{"compound": "ZnFeZr2", "space_group": "P4/mmm", "method": "r²SCAN", "N(EF) [per eV per atom]": 0.60}